First-principles data

Task: estimate the RPBE on rescaled r²SCAN geometries result for interstitial C paired with Ru substituting for Mo in Mo (molybdenum) [Im-3m] (3.56 Å pair in a 108-site cell, 2 host atoms common to both first shells, C–Mo coordination number 6) (remark: not checked against measurements).
Answer: binding energy (positive for attraction) 0.055 eV